Computed values

cubic Rh in No. 225, freestanding 1.1 nm (111) film, 5 atomic layers thick, top surface covered by an ordered hydrogen overlayer at 8 atoms nm⁻² | r2SCAN meta-GGA (remark: this method missed its lab check on elements' work functions; magnetic here, unlike the bulk, perhaps spuriously) | mean work function φ (upper and lower surfaces) 5.21 eV
gaseous Se(OEt), name: ethoxoselenium | ωB97X-D3(BJ) | zero-point energy 1.927 eV
surface reaction Al(CH$_{3}$)$_{2}$Cl* + TiBr$_{4}$* → Al(CH$_{3}$)$_{2}$BrCl* + TiBr$_{3}$* on the Al-terminated γ-TiAl(110) surface | RPBE//rev-vdW-DF2 (remark: this method puts whole depositions too far uphill; may include the slab's own magnetism) | reaction energy with each species adsorbed separately -0.01 eV
hydrogenated amorphous silicon carbide (SiC:H) with 42% H (modelled as Si40C44H60), reaction Si-CH3 + HCl → Si-Cl + CH4 of one molecule with one Si-CH3 bond, at one 1.88 Å bond picked for a low transition state and as typical, with the attacked Si bonded to 4 C, and the leaving C to 3 H and 1 Si at angles of 106°, 108° and 120° to the bond, with the molecule beside it, before it reacts | r2SCAN+rVV10 (remark: the glass is a bond-switching model) | QTAIM charge of the attacked Si center 2.78 e | Bader charge of the leaving carbon -0.76 e | net atomic charge of the molecule's Cl from Bader analysis -0.33 e | net Bader charge on the transferring H 0.31 e
gaseous W(NtBu)2H(NMe2) | PBE0-D3(BJ) | shortest W-N bond length (center to ligand) 1.751 angstrom | r$_{max}$(W–N), central atom to ligand 1.945 angstrom | r(W-H) between the central atom and the ligand 1.721 angstrom | IAO atomic charge at the W centre 1.32 e | q$_{Bader}$(W), central atom 2.35 e
gaseous ZnCl2(NCMe)⁺, doublet, cation of: (acetonitrile)dichlorozinc | ωB97X-D3(BJ) | central atom–ligand distance d(Zn–Cl) 2.201 angstrom | Zn–N interatomic distance 1.911 angstrom | Cl–Zn–Cl angle 76 deg | angle Cl-Zn-N 142 deg
decomposition of surface-bound CCHCHO to surface-bound CCHCO and hydrogen adatom on Cu(111) | harmonic transition-state theory on r2SCAN+rVV10//rev-vdW-DF2 (remark: the same calculation in rev-vdW-DF2 missed its lab check on barriers) | 200 °C forward rate constant, log10(k/s⁻¹) 3.3 | 300 °C forward rate constant, log10(k/s⁻¹) 5.0 | 400 °C forward rate constant, log10(k/s⁻¹) 6.3 | log10 of the reverse rate coefficient in s⁻¹ per surface site at 300 °C, for unit coverages of the reacting species 10.2
amorphous TiO2 with 4.1 OH per nm², reaction O-[C3H9Si]* + MoCl5 → O-MoCl4* + [C3H9Si]Cl at a full inhibitor layer of (dimethylamino)trimethylsilane (bound by SiMe3(NMe2) + H* → SiC3H9* + C2H7N; 3.4 per nm²), 1.46 nm² cell | r2SCAN+rVV10 (remark: not checked against measurements; a surface atom is drawn up, over an unknown barrier; one patch of a glass that a learned potential made; other bonds change too) | reaction energy from the separated reactants to the adsorbed products -0.43 eV | reaction energy between isolated reactants and isolated products -0.49 eV
4H-SiC, H$_{\mathrm{i}}$-Si$_{\mathrm{C}}$ pair, 4H, q = -1, Cs symmetry | HSE06 at r2SCAN's lattice | smallest bond length r(H–Si) at the defect centre 1.565 angstrom
c-In$_{2}$O$_{3}$, oxygen vacancies, q = +2, n$_{def}$ = 1 × 10²⁰ cm⁻³, no scattering by free carriers | PBEsol (partly with r2SCAN force constants) + T-matrix and Boltzmann transport (remark: the same calculation in r2SCAN missed its lab check on dopants that give free carriers; the defect's scattering is probably a little low; the change in the bonds probably reaches beyond the atoms calculated; a lower structure may have been missed; this charge state may not be the stable one) | phonon thermal conductivity at 200 K 17.7 W m⁻¹ K⁻¹ | phonon thermal conductivity at 400 K 8.32 W m⁻¹ K⁻¹ | phonon thermal conductivity at 600 K 5.70 W m⁻¹ K⁻¹
vapor-phase SiH2 insertion into a bond of RhCl3 producing Rh(SiH2Cl)Cl2 | ωB97X-D3(BJ) | Hirshfeld partial charge on Rh in the reaction product 0.38 e | Hirshfeld partial charge on Si in the reaction product 0.24 e
gas-phase dissociative ionization e⁻ + WCl5(SMe2) → WCl4(SMe2) + Cl⁺ + 2 e⁻ | B2GP-PLYP-D3(BJ)//ωB97X-D3(BJ) (remark: not checked against measurements) | thermochemical threshold at 0 K 15.64 eV
gas-phase reaction ScCp2(NEtMe) → ScCp2 + NEtMe | ωB97M-V//PBE0-D3(BJ) (remark: not checked against measurements; unsure, as CCSD(T) disagrees) | bond dissociation enthalpy (BDE) at 298 K 306.0 kJ/mol | Gibbs free energy of reaction at 298 K and 1 bar 241 kJ/mol | Gibbs free energy of reaction at 500 K and 1 bar 197 kJ/mol | Gibbs free energy of reaction at 700 K and 1 bar 156 kJ/mol
the gas-phase protolysis Ir(EtCp)(chd) + HCl → Ir(chd)Cl + EtCpH, EtCpH: 1-ethylcyclopentadiene, chd: 1,3-cyclohexadiene | ωB97X-D3(BJ) | r_Ir–Cl (new bond in product 1) 2.24 angstrom | Mayer bond order (MBO) of the newly formed Ir–Cl bond in the first product 0.96 | Hirshfeld charge of Ir in the first product 0.15 e | H–C internuclear separation for the new bond in the second-listed product 1.11 angstrom | BO_Mayer(H–C) of the new bond in product 2 0.92
amorphous In-Zn oxide (In:Zn = 1:3), Zn atom (bonded to 4 O; 3.81 Å from the defect) at an O vacancy holding one H (charge +1; as H on metal; the missing O was bonded to 1 In and 3 Zn; nearest metals Zn at 1.9 Å, In at 2.1 Å, Zn at 2.3 Å, Zn at 2.8 Å and Zn at 3.2 Å) | LAK on r2SCAN geometries (remark: such values missed their lab check; a learned potential made the glass) | nuclear quadrupole coupling constant C_Q of ⁶⁷Zn 52.1 MHz
hexagonal GaN, point defect Pd$_{\mathrm{i}}$ | HSE06 hybrid DFT (remark: a lower state may be missing; this method missed its lab check on levels) | ZPL position for electron capture by a center of charge +1 2.12 eV | reorganisation energy λ for electron capture by a centre of charge +1 0.78 eV | mean phonon energy ħω for electron capture at q = +1 62 meV | Huang–Rhys factor S (lower bound, electron capture, q = +1) 12.5 | classical NMP barrier (e⁻ capture, initial charge state +1) 0.58 eV | PL peak position for radiative electron capture by the +1 charge state 1.34 eV
a-HfO$_{2}$ on a-In$_{3}$GaZn$_{2}$O$_{8}$, added Ag atom (bonded to 3 O at 2.18 to 2.35 Å and 1 Zn at 2.59 Å; 0.5 Å into the amorphous In3GaZn2O8 from the interface) at interstitial Ag (charge +1; 0.5 Å into the amorphous In3GaZn2O8 from the interface) in a stack | HSE06 ΔSCF (remark: atoms' shifts narrowly missed their lab check; one small model of the interface; includes a wider rearrangement of the stack; atoms move off their sites) | Ag 3d binding energy relative to gas-phase AgCl (solid referenced to the valence band maximum of amorphous In$_{3}$GaZn$_{2}$O$_{8}$, gas to the vacuum level) -10.30 eV
non-crystalline In–Ga–Zn oxide with [In]:[Ga]:[Zn] = 4:1:1, In atom (bonded to 5 O at 2.07 to 2.22 Å), melt-quench model no. 2, without defects | LAK on r2SCAN geometries (remark: such values missed their lab check, which had only other elements; a learned potential made the glass) | ¹¹⁵In NQCC (C_Q) 260 MHz
MoO2(acac)2 adsorbed on Mo(110) precovered with 11.4 Si per nm², 1.75 nm² cell, acac: acetylacetonate | RPBE//rev-vdW-DF2 (remark: the same calculation in rev-vdW-DF2 missed its lab check on clean surfaces; an adsorbed state may be short-lived; it binds differently on the clean surface) | change in adsorption energy relative to the clean surface (positive = weaker binding) 1.12 eV
polar orthorhombic (Pca21) Hf0.5Zr0.5O2 with Zn on 3.12% of the cation sites and compensating vacancies on 1.56% of the O sites, (001) film at 0% biaxial strain, one quasi-random Zr16Hf15ZnO63 cell, single domain, axis 1 the long one and 3 along the polarization as counted from fluorite | r2SCAN+rVV10 (remark: not checked against measurements) | piezoelectric tensor element e33 -1.39 C m⁻² | piezoelectric tensor element e31 -1.53 C m⁻² | piezoelectric tensor element e32 -1.67 C m⁻² | piezoelectric tensor element e15 -0.21 C m⁻² | piezoelectric tensor element e24 0.65 C m⁻²
W (110), bare, reaction [C4H10O3P]H* + Hf(MeCp)2Me(OMe) → [C4H10O3P]Hf(MeCp)2(OMe)* + CH4 (Hf(MeCp)2Me(OMe) = methoxo(methyl)bis(methylcyclopentadienyl)hafnium) at a full inhibitor layer of butylphosphonic acid (bound by BuPO3H2 → PC4H10O3* + ½ H2; 5.4 per nm²), supercell area 1.48 nm², p$_{gas}$ = 10 Pa | transition-state theory on optB88-vdW//r2SCAN+rVV10 (remark: not checked against measurements; from a constrained structure, not a true saddle; the final products' energy is unknown; with estimated vibrations) | common logarithm of the net per-site reaction rate in s⁻¹ at 150 °C, competition from other reactions ignored -55.9 | common logarithm of the net per-site reaction rate in s⁻¹ at 250 °C, competition from other reactions ignored -46.2 | common logarithm of the net per-site reaction rate in s⁻¹ at 350 °C, competition from other reactions ignored -39.6
gas-phase reaction RuH2(CO)4 → RuH2(CO)3 + CO | a collision-limit estimate on PBE0-D3(BJ) (remark: not checked against measurements) | upper bound on log10(k∞/s⁻¹) at 200 °C 0.4 | upper bound on log10(k∞/s⁻¹) at 300 °C 3.5 | upper bound on log10(k∞/s⁻¹) at 400 °C 5.7
tetragonal WSi$_{2}$ in No. 139, C11b structure, equibiaxial tension in the (001) plane, out-of-plane stress relaxed | DFT (PBEsol) (remark: past the first instability in r2SCAN) | in-plane Cauchy stress (σ$_{1}$ + σ$_{2}$)/2 under 14% biaxial strain 38.5 GPa | in-plane Cauchy stress (σ$_{1}$ + σ$_{2}$)/2 under 16% biaxial strain 39.0 GPa | in-plane Cauchy stress (σ$_{1}$ + σ$_{2}$)/2 under 18% biaxial strain 38.2 GPa
perovskite modification of SrTiO$_{3}$, (111) film clamped to the lattice of SrVO3, space group P-1, pseudocubic axes a ≤ b ≤ c, single domain at 0 K and fixed strain | DFT (PBEsol) (remark: the same calculation in r2SCAN+rVV10 missed its lab check; a very soft mode makes the permittivity uncertain normal to the film; functionals disagree over twofold along one direction; omits the quantum motion that keeps real SrTiO3 non-polar) | lowest principal static dielectric constant 273 | intermediate principal static dielectric constant 387 | highest principal value of the static permittivity tensor 830
OH⁻ attack on a SiH$_{2}$(OH)-SnH$_{3}$ cluster representing SiGeSn with Si–Sn bond rupture in aqueous medium, explicit solvation by 3 further H2O, 1 mol dm⁻³ etchant, by an associative mechanism | PBE0-D3(BJ)/SMD//B3LYP-D4 (remark: this method missed its lab check; the change with temperature is unreliable) | log10 of the per-bond transition state theory rate in s⁻¹ at 80 °C in 1 M etchant 4.0
Ru in P63/mmc, interstitial S at the basal ⟨a⟩ edge dislocation, Burgers vector 1/3⟨11-20⟩, line along ⟨1-100⟩, glide plane (0001), one defect per 9.3 Å of line | RPBE on PBEsol geometries (remark: the same calculation in r2SCAN missed its lab check in other metals) | binding energy to the dislocation (positive = attractive) 4.73 eV
non-crystalline In–Ga–Zn oxide with [In]:[Ga]:[Zn] = 3:1:2, O atom (bonded to 2 In and 1 Zn; to 3 In and 1 Zn without the defect; 2.82 Å from the defect) at an O vacancy holding one H (charge +1; as H on metal; the missing O was bonded to 3 In and 1 Zn; nearest metals Zn at 1.8 Å, In at 2.1 Å, In at 2.5 Å, In at 2.6 Å and Zn at 3.6 Å) | HSE06 on r2SCAN geometries (remark: such values missed their lab check; a learned potential made the glass) | nuclear quadrupole coupling constant C_Q of ¹⁷O 5.13 MHz
reaction 5 MoO2Cl2(g) + 22 SiHCl3(g) → Mo5Si3(s) + 19 SiCl4(g) + H2(g) + 10 H2O(g) | r2SCAN+rVV10//rev-vdW-DF2 (remark: this method missed its lab check, putting depositions too far uphill) | ΔE$_{rxn}$ (electronic) -9.58 eV | Gibbs free energy change at 200 °C for gaseous reactants and products each at 1 bar -8.06 eV | Gibbs free energy change at 300 °C for gaseous reactants and products each at 1 bar -8.03 eV | Gibbs free energy change at 400 °C for gaseous reactants and products each at 1 bar -7.99 eV
alpha-Al$_{2}$O$_{3}$ in No. 167, point defect Zn$_{\mathrm{Al}}$, Q = +1, S = 1, ~C3 | r2SCAN on HSE06 geometries | total aluminum spin population -0.03 electrons | total oxygen spin population 1.82 electrons | total zinc spin population 0.20 electrons
amorphous In-Ga-Zn oxide (In:Ga:Zn = 1:3:2), O atom (bonded to 2 In and 1 Zn; 2.74 Å from the defect) at an O vacancy (charge 0; the missing O was bonded to 1 In, 1 Ga and 1 Zn; nearest metals Zn at 1.7 Å, In at 2.0 Å, Ga at 2.6 Å, Zn at 3.2 Å and Ga at 3.6 Å) | r2SCAN meta-GGA (remark: not checked against measurements; a learned potential made the glass; with the core hole its sign may differ) | initial-state oxygen 1s core-electron binding energy minus its mean value in the film without defects -0.69 eV | defect-induced initial-state shift in the O 1s binding energy of the same atom -0.15 eV
an isolated pair of neutral Ag and Ir atoms, lowest electronic state found, classical scattering by the repulsive part of the potential, Ir striking Ag at rest, by laboratory energy | scalar-relativistic r2SCAN (remark: not checked against measurements) | nuclear stopping cross section at 278 eV 678 eV Å² | nuclear stopping cross section at 835 eV 1340 eV Å² | nuclear stopping cross section at 2782 eV 2620 eV Å² | nuclear stopping cross section at 8346 eV 4480 eV Å²
a-Al$_{2}$O$_{3}$ on a-InGa$_{3}$Zn$_{2}$O$_{8}$, mean line of the regular In atoms inside the amorphous InGa3Zn2O8 in a stack | PBEsol ΔSCF on HSE06 geometries (remark: one small model of the interface) | In 3d binding energy relative to gas-phase InCl$_{3}$ (solid referenced to the valence band maximum of amorphous InGa$_{3}$Zn$_{2}$O$_{8}$, gas to the vacuum level) -10.08 eV